Simulation summary

crystal & case & functional & remark & shortest Ta-Ta bond length at the adsorbate/surface interface [angstrom] & shortest C-Ta distance (adsorbate C, surface Ta) [angstrom] & shortest H-Ta distance (adsorbate H, surface Ta) [angstrom] & shortest Cl-Ta distance (adsorbate Cl, surface Ta) [angstrom] & longest Ta-C bond length in the adsorbate [angstrom] & length of the Ta–H bond in the adsorbed state [angstrom] \\
\hline
Ta(CH3)3Cl2 on Al3Ta(110) with Al termination and an Ta precoverage of 17.9 per nm² & in-plane cell area 1.4 nm² & rev-vdW-DF2 & it may split as it lands & 2.73 & 2.30 & 2.04 & 2.48 & 2.52 & 2.16 \\